Simulation summary

aqueous-phase F⁻ attack that cleaves the Si–N bond of the SiN_x model cluster Si(NH<sub>2</sub>)<sub>3</sub>-NH<sub>2</sub>, no further explicit waters, etchant at 1 mol/L, associative path by ωB97M-V/SMD//B3LYP-D4 (remark: this method missed its lab check; with so few waters the separated reactants lie too high, so the etchant seems too reactive) -> electronic energy of the entrance-channel complex relative to the separated-reactant asymptote -16.4 kJ/mol, ΔE<sub>elec</sub> of TS1 (Si-F formation) vs. separated reactants 2.3 kJ/mol, electronic energy of the adduct intermediate relative to the separated reactants -24.2 kJ/mol, electronic energy of the silicon–nitrogen bond cleavage transition state (TS2) referenced to the infinitely separated reactants 91.7 kJ/mol, electronic energy of the post-reactive complex measured from the reactants at infinite separation 31.9 kJ/mol
corundum (alumina), vanadium incorporated on the Al sublattice, charge +1, spin 1/2, about C1 symmetry, nucleus: Al with 6 O at 1.83 to 2.00 Å, 2.83 Å from the atom with the most spin by r2SCAN on HSE06 geometries (remark: the sign means little, as η is near 1) -> aluminum-27 nuclear quadrupole coupling eQV_zz/h -1.95 MHz
aqueous-phase Si–H bond breaking induced by OH⁻ in the SiH(GeH<sub>3</sub>)(OH)–H cluster representing SiGe, 3 added explicit waters, c(etchant) = 1 mol/L, along the associative path by DLPNO-CCSD(T)/CBS//B3LYP-D4 plus ωB97M-V/SMD solvation (remark: this method missed its lab check) -> Gibbs free energy of association of the separated reactants into the reactant complex at 25 °C -17.6 kJ/mol, Gibbs free energy of the first transition state (Si-O bond formation) relative to the separated reactants at 25 °C 48.6 kJ/mol, Gibbs energy change from the separated reactants to the first intermediate (adduct) at 25 °C 0.3 kJ/mol, G(TS2) − G(separated reactants) for the Si–H bond-breaking step at 25 °C 50.8 kJ/mol, Gibbs free energy of the second intermediate (bond cleaved, new group on the central atom) relative to the separated reactants at 25 °C 23.7 kJ/mol, free energy of the third activated complex (H transfer) relative to the sum of the individual reactant free energies at 25 °C 28.1 kJ/mol
zirconium disilicide [#63], cleavage along the (101) plane, C49, c < a < b, split within one atomic plane, Si-terminated on one side and Zr plus Si terminated on the other by r2SCAN+rVV10 on r2SCAN geometries (remark: not checked against measurements; this cut was chosen for its relaxed work, and a flat one may break fewer bonds) -> unrelaxed cleavage energy (total for both faces) 4.35 J/m^2, ideal cleavage strength (rigid separation, estimated at the opening where the r2SCAN stress peaks) 26.4 GPa
rearranged form of bare monoclinic HfO2(001), then modified (added HCl: 0.9 per nm²), recoil ejection of H from the surface, kick along the outward normal to the H atom, which has 1 H-O bond to the surface and is outermost, 1.06 nm² cell at 0 K by HSE06 on r2SCAN geometries (remark: not checked against measurements) -> unrelaxed removal energy of neutral H (all atoms fixed) 5.39 eV
gaseous ClOF, name: fluorooxochlorine by G0W0@ωB97X-D3(BJ)//ωB97X-D3(BJ) -> ionization energy of occupied level 1, counted from the highest, degenerate levels grouped 10.9 eV, ionization energy of occupied level 2, counted from the highest, degenerate levels grouped 13.5 eV, ionization energy of occupied level 3, counted from the highest, degenerate levels grouped 15.4 eV, ionization energy of occupied level 4, counted from the highest, degenerate levels grouped 17.8 eV, ionization energy of occupied level 5, counted from the highest, degenerate levels grouped 17.9 eV, ionization energy of occupied level 6, counted from the highest, degenerate levels grouped 19.1 eV
single indium adatom on the (111) surface of TiN with a full monolayer of oxygen where the next nitrogen layer would be by rev-vdW-DF2 (remark: the same calculation in r2SCAN+rVV10 missed its lab check on metal adatoms; an idealized termination) -> atomic adsorption energy with respect to the isolated atom (negative means binding) -2.779 eV
Ga_Si near the Si<sub>3</sub>N<sub>4</sub>/Al<sub>0.25</sub>Ga<sub>0.75</sub>N polar-face interfaces, 5.0 Å into the amorphous Si3N4 from interface 2, the N face, (000-1), of Al0.25Ga0.75N against Si3N4, at a site bonded to 4 N by DFT-HSE06 (remark: one site in one model) -> net magnetic moment (spin only) in charge state -1 0.00 μ_B, minimum bond length at the Ga atom (Ga–N bond), charge state -1 1.872 angstrom, intrinsic atomic orbital (IAO) partial charge of Ga in charge state -1 0.94 e
H-covered Si(111), reaction SiH3CH3(g) + H* → SiH2CH3* + H2(g) (exchange with a surface group; the two bonds swap partners) at a surface Si atom, 1.15 nm² cell by transition-state theory on ωB97M-V//r2SCAN+rVV10 with a CCSD(T) cluster correction (remark: not checked against measurements) -> common logarithm of the barrier-crossing frequency per free site, in s⁻¹, from the gas at 1 Torr and 400 °C -16.8, common logarithm of the barrier-crossing frequency per free site, in s⁻¹, from the gas at 1 Torr and 600 °C -12.2, common logarithm of the barrier-crossing frequency per free site, in s⁻¹, from the gas at 1 Torr and 800 °C -9.4, common logarithm of the barrier-crossing frequency per free site, in s⁻¹, from the gas at 1 Torr and 1000 °C -7.3, log10 k<sub>ads</sub>→TS (k in s⁻¹) at 400 °C -8.4
baddeleyite (zirconia), Zr<sub>i</sub>, spin state with total moment 1 μB for defect charge +3 and 0 μB for defect charge +2 by DD-r2SCAN (remark: such barriers missed their lab check, and real ones can be far lower) -> ΔE<sub>b</sub> for electron capture, q = +3 (classical, from potential energy curves along the configuration coordinate) 0.66 eV, non-radiative electron-capture barrier by Marcus theory, starting from charge state +3 0.37 eV
Ru<sub>2</sub>Al<sub>3</sub> [#139], Zn<sub>Ru</sub>, rich limits from the elemental reference phases or the onset of spontaneous vacancy formation, neglecting secondary compound phases by PBEsol on r2SCAN geometries (remark: not checked against measurements) -> solution energy of Zn under Ru-rich conditions, relative to bulk Zn 1.48 eV, solution energy of Zn under Al-rich conditions, relative to bulk Zn -0.20 eV
ruthenium monosilicide [#221], W diffusion by exchange with a vacancy, occupying the Si lattice site, associated with a missing Si atom by optB86b-vdW on r2SCAN geometries (remark: not checked against measurements; may not be converged with the cell's size) -> solute–vacancy binding energy (positive = attractive) 0.50 eV
rutile TiO<sub>2</sub> supercell (16 formula units) with 1 W substituting for Ti and 2 N for O, lowest-energy configuration found, zero stress, Fmm2, ideal rutile axes a ≤ b by DFT-PBEsol (remark: not checked against measurements) -> unit cell parameter a 4.609 angstrom, unit-cell dimension b 4.609 angstrom, lattice parameter c 2.951 angstrom, volume per formula unit 31.35 Å3, maximum angular distortion of the unit cell from 90° 0.2 degrees
hafnium silicate [#141], Fe<sub>Hf</sub>, charge -2, spin 2, about D2d symmetry, nucleus: Fe with 8 O at 2.16 to 2.39 Å, part of the defect and with the most spin by PBEsol on HSE06 geometries -> local spin population from Voronoi analysis 3.656 electrons
one Nb adatom at the triangular-microfaceted B step of the Cu(111) surface by RPBE (remark: the same calculation in r2SCAN+rVV10 missed its lab check on barriers; the adatom is metastable, as it's lower once it enters or rearranges the surface; functionals disagree on its spin) -> diffusion barrier for hopping along the lower step edge 0.193 eV, activation energy for hopping down over the step edge, starting at the upper edge 0.804 eV, step-edge exchange barrier for downward transport, referenced to the adatom at the upper edge 0.007 eV
wurtzite aluminum nitride, Hf<sub>Al</sub>–Hf<sub>Al</sub>, charge 0, spin 1, about Cs symmetry, nucleus: N with 2 Al at 1.80 to 1.85 Å and 2 Hf at 2.06 Å, 2.06 Å from the atom with the most spin by r2SCAN on HSE06 geometries (remark: the ground state is unsure; in a test radical the isotropic part was over 25% off the all-electron value) -> ¹⁴N isotropic hyperfine coupling constant 3.10 MHz, ¹⁴N anisotropic hyperfine constant b (A∥ = a + 2b) 1.20 MHz
hydroxylated anatase TiO<sub>2</sub>(001) at a terminal OH coverage of 4.7 nm⁻², C atom (bonded to 3 H and C; C-C 1.48 Å) of intact adsorbed acetylacetone (enol), surface concentration Γ = 0.78 nm⁻² by r2SCAN+rVV10 (remark: the real surface's full reconstruction is left out) -> d(C–H) 1.09 angstrom, height h above the top non-H atom of the adsorbate-free slab 2.7 angstrom
gaseous Ge(O)Me, name: methyloxogermanium by binary-encounter-Bethe (BEB) theory on G0W0 levels//ωB97X-D3(BJ) (remark: this method missed its lab check) -> peak total electron-impact ionisation cross-section 8.41 Å²
HfAl<sub>2</sub>O<sub>5</sub> with an amorphous structure, reaction Hf-O + H2 → Hf-H + H-O of one molecule with one Hf-O bond, attack at the Hf of one HfO8 unit, on a typical 2.11 Å bond whose leaving O is linked to 2 Al and 1 Hf at 106° and 113° to it by transition-state theory on r2SCAN+rVV10 (remark: not checked against measurements; a learned potential made the glass; other bonds change too; may be several orders of magnitude too high; the search is unsure in glasses with a metal; the attacked bond doesn't fully break; no tunnelling or back reaction) -> log₁₀ k (k in s⁻¹, from the reactant complex, 25 °C) -2.9, base-10 logarithm of the per-bond reaction rate in s⁻¹ under equilibrium with the gas phase (p = 1 bar, T = 25 °C) -36.4
MgSiO<sub>3</sub> with an amorphous structure, one H2O molecule, at rest in the lowest-energy site of one cell, centered 2.22 Å from the nearest atom of the pristine glass, shortest contact H–O 1.68 Å by r2SCAN+rVV10 (remark: a learned potential made the glass; for the intact gas, which may also react with the glass) -> 7th highest harmonic normal-mode frequency of the gas species with the glass network fixed 390 cm-1, 8th highest harmonic normal-mode frequency of the gas species with the glass network fixed 280 cm-1, 9th highest harmonic normal-mode frequency of the gas species with the glass network fixed 150 cm-1
bare Mo(110), band of the symmetric stretch of H bonded to B and Mo (mixed with the antisymmetric stretch of H bonded to B and Mo; the highest in wavenumber of 3 such; one mode per cell) at the reacting site after the step BH3 → BH2* + H*, 1.1 nm² cell by DFT-PBEsol (remark: such values missed their lab check in r2SCAN+rVV10; the product may have lower forms) -> harmonic vibrational wavenumber ν̃ 2243 cm-1
Cu<sub>2</sub>Al<sub>3</sub> [#164], freestanding 1-nm-thick (0001)-oriented thin film, 10 atomic layers thick, Al surface and Cu subsurface layers on each side, 0.95 Å apart before relaxation by RPBE on rescaled r2SCAN geometries (remark: this method missed its lab check on elements' work functions) -> Φ 4.16 eV
α-quartz germanium dioxide [#152], Ni<sub>i</sub>, at the global minimum of its migration energy profile by DFT-PBEsol (remark: a rival form or path lies close; the supercell may bias an open shell's anisotropy; not checked against measurements) -> P<sub>min</sub> (q = +2, E<sub>F</sub> at VBM), lowest principal value of the elastic dipole tensor P<sub>ij</sub> (P > 0 for expansion) -0.7 eV, intermediate principal value of the force dipole tensor (elastic dipole, positive for dilation of the crystal) in the +2 charge state, E<sub>F</sub> at the valence band top 0.5 eV, highest elastic dipole principal value for the defect with charge +2, Fermi level at the top of the valence band (expansion positive) 3.4 eV
a-Al<sub>2</sub>O<sub>3</sub> between two TaN(001) contacts (4.8 extra O/nm²), O atom (bonded to 3 Al at 1.75 to 1.84 Å; 2.8 Å from the defect's centre; 3.6 Å into the amorphous Al2O3 from the electrode's outer plane) at interstitial O (2.0 Å into the amorphous Al2O3 from the electrode's outer plane) in a stack by LAK ΔSCF on r2SCAN geometries (remark: atoms' shifts narrowly missed their lab check; one small model of the interface; the stack has a lower, rebuilt form; includes a wider rearrangement of the stack; atoms move off their sites; the oxide's binding energies are probably too high) -> Fermi-level-referenced O 1s binding energy (calibrated with one measured line) 531.19 eV
substitutional defect P_Cl in an unsupported BiOCl sheet one monolayer thick by DFT-HSE06 (remark: the same atoms are lower as another defect; not checked against measurements) -> formation energy when neutral (from black P and Cl2 gas) 4.42 eV
clean amorphous InGaZnO<sub>4</sub> surface, gain peak (mostly the antisymmetric C-H stretch of CH3 bonded to Al) in the infrared difference spectrum (after less before, reacting groups only, field normal to the surface, 20 cm-1 line width) of the step AlMe2* → AlMe* + Me* (earlier: AlMe3 monomer dissociates at its bond to Me), cell area 1.2 nm² by r2SCAN+rVV10 (remark: such values missed their lab check in r2SCAN+rVV10; one small patch, and a learned potential made the glass; the product may have lower forms) -> harmonic vibrational wavenumber ν̃ 3096 cm-1
substitutional Zn on the Ru site in amorphous Ru<sub>80</sub>P<sub>20</sub>, site average by DFT-r2SCAN (remark: not checked against measurements; a learned potential made the glass) -> substitution energy with bulk Zn and bulk Ru as reference states -0.20 eV
S on As's site in free-standing monolayer arsenene (buckled honeycomb) by dielectric-dependent range-separated hybrid r2SCAN -> equilibrium charge state at midgap 0.00 e, most positive stable charge state 1 e, minimum stable defect charge q<sub>min</sub> -1 e
amorphous Ga-Zn mixed oxide with a molar Ga-to-Zn ratio of 1:1, O atom (bonded to 2 Ga and 1 Zn; to 2 Ga and 2 Zn without the defect; 3.06 Å from the defect) at an O vacancy holding one H (charge +1; as H on metal; the missing O was bonded to 2 Ga and 1 Zn; nearest metals Ga at 1.6 Å, Ga at 2.0 Å, Zn at 2.5 Å, Zn at 3.1 Å and Zn at 3.3 Å) by HSE06 on r2SCAN geometries (remark: such values missed their lab check; a learned potential made the glass) -> ¹⁷O quadrupolar coupling constant C_Q 5.40 MHz
the gas-phase oxidative addition PtCl2(CO)2 + PH3 → PtH(PH2)Cl2(CO)2 by ωB97M-V//ωB97X-D3(BJ) (remark: this method missed its lab check on activation energies) -> singlet TS enthalpy relative to isolated reactants (T = 298 K) 135.3 kJ/mol
(0001) face of beta-Si<sub>3</sub>N<sub>4</sub> with surface densities of 6.0 nm⁻² F and 6.0 nm⁻² NH, C atom (bonded to 3 H and C; 2.6 Å above the adsorbate-free surface's top heavy atom; one of 2 alike) of intact adsorbed AlEt3, surface concentration Γ = 0.67 nm⁻² by r2SCAN ΔSCF on r2SCAN+rVV10 geometries (remark: not checked against measurements; at best metastable, as a reacted form is lower) -> ΔBE(C 1s) vs. C bonded to 3 H and C in AlEt3(g) -1.17 eV, carbon 1s initial-state core-level shift relative to C bonded to 3 H and C in gaseous AlEt3 -0.33 eV, final-state relaxation contribution to the C 1s core-level binding-energy shift vs. gaseous AlEt3 (C bonded to 3 H and C) -0.84 eV
the reaction MoNBr2* + H* → MoNBr* + HBr* on Mo/N-terminated β-Mo2N(001) by r2SCAN+rVV10//rev-vdW-DF2 (remark: the same calculation in rev-vdW-DF2 missed its lab check; no saddle, and the path may rise further) -> ΔE<sub>max</sub> of the proposed path vs. separately adsorbed reactants 2.62 eV